Computed values

Calculations on CdHgC4N4SeS3 [P1] with DFT (r2SCAN) yield a low-frequency dielectric constant of 6.5. With DFT (r2SCAN), we obtain for AlInWO₆ [P312] (ε_biax = -2% in the (101̄0) plane) a low-frequency dielectric constant of 25.1. Calculations on AuPS₂ [Pm] with r2SCAN+D4 (remark: doubtful) yield a low-frequency dielectric constant of 8.6. Calculations on RbNa2BN2 [I4/mmm] with DFT-PBEsol yield a low-frequency dielectric constant of 9.7. Calculations on BiO₂ [C2/c] with r2SCAN+D4 yield a low-frequency dielectric constant of 26.4. With DFT-PBEsol, we obtain for BaLaAuS2Se [Cmcm] a low-frequency dielectric constant of 17.1. With DFT-PBEsol, we obtain for ordered Cd₀.₂₅Zn₀.₇₅Se₀.₅Te₀.₅ [Cm] (remark: doubtful) a low-frequency dielectric constant of 11.1. With DFT-PBEsol, we obtain for ordered Sc₀.₇₅In₀.₁₂₅Ga₀.₁₂₅N [R3m] (remark: doubtful) a low-frequency dielectric constant of 49.6. Calculations on AgPN₂ [I4̄2d] (at a pressure of 16 GPa) with DFT-PBEsol yield a low-frequency dielectric constant of 10.7. With DFT-PBEsol, we obtain for SiO₂ [P2₁/c] (ε_biax = -1.6% in the (001) plane) a low-frequency dielectric constant of 4.1. Experiment gives unstrained SiO2 (amorphous, silica glass) a static permittivity of 3.8 (298 K). With DFT (r2SCAN), we obtain for Rb₂TeSOF₄ [Cm] a low-frequency dielectric constant of 7.3. Calculations on GaAlS₃ [Cc] (under uniaxial strain of +1% in the [001] direction) with DFT-PBEsol yield a low-frequency dielectric constant of 9.8. With DFT-PBEsol, we obtain for Ga3AlPAs3 [Pmm2] (+1.5% biaxial strain in the (001) plane) (remark: doubtful) a low-frequency dielectric constant of 14.3. Calculations on CsLiCdO₂ [P3m1] with DFT-PBEsol yield a low-frequency dielectric constant of 15.2. With DFT (r2SCAN), we obtain for ZnTe [R3m] a low-frequency dielectric constant of 10.3. In experiments on ZnTe (cubic, F-43m), the static permittivity is 10 (unclamped). With DFT-PBEsol, we obtain for BaBeAsH [P3m1] a low-frequency dielectric constant of 14.7. Calculations on ordered Mg₀.₅Cd₀.₂₅Zn₀.₂₅O [R3̄m] with DFT-PBEsol yield a low-frequency dielectric constant of 16.3. Calculations on SrCa₂Mg₆Sb₆ [P3̄1m] with DFT-PBEsol yield a low-frequency dielectric constant of 16.7. Calculations on LiGaSe₂ [P4̄m2] with DFT-PBEsol (remark: doubtful) yield a low-frequency dielectric constant of 9.0. With DFT-PBEsol, we obtain for Li₄SrSb₂ [R3̄m] a low-frequency dielectric constant of 16.9. With DFT-PBEsol, we obtain for ZnMg3S3Se [R3m] (+0.5% biaxial strain in the (11-20) plane) a low-frequency dielectric constant of 7.7. Calculations on Rb2AuCuSe2 [C2/m] with DFT (r2SCAN) yield a low-frequency dielectric constant of 7.3. With DFT-PBEsol, we obtain for ordered Cs₀.₅K₁.₅AuSb [Pm] (remark: doubtful) a low-frequency dielectric constant of 13.8. With DFT-PBEsol, we obtain for ordered Sc₀.₂₅Ga₀.₂₅Al₀.₅N [P4̄2m] a low-frequency dielectric constant of 10.4. Calculations on TiPdGe [F4̄3m] with DFT (r2SCAN) (remark: doubtful) yield a low-frequency dielectric constant of 25.0. Calculations on ordered Mg₀.₅Cd₀.₂₅Zn₀.₂₅Se [Pmm2] with DFT (r2SCAN) yield a low-frequency dielectric constant of 8.1. Calculations on Sr5CdO6 [C2/m] with r2SCAN+D3(BJ)-ATM yield a low-frequency dielectric constant of 20.1. Calculations on CsAgBr₂ [R3̄m] with DFT-PBEsol yield a low-frequency dielectric constant of 9.2. Calculations on Ba₂AuO₂F [R3̄m] with DFT-PBEsol yield a low-frequency dielectric constant of 14.1. With DFT-PBEsol, we obtain for ordered Mg₀.₅Cd₀.₂₅Zn₀.₂₅S [I4̄2m] a low-frequency dielectric constant of 7.9. Calculations on CsRbLiSb [P2₁/m] with DFT-PBEsol (remark: doubtful) yield a low-frequency dielectric constant of 12.1. With DFT-PBEsol, we obtain for ordered NaAgCl₁.₅Br₀.₅ [P4/mmm] a low-frequency dielectric constant of 12.4.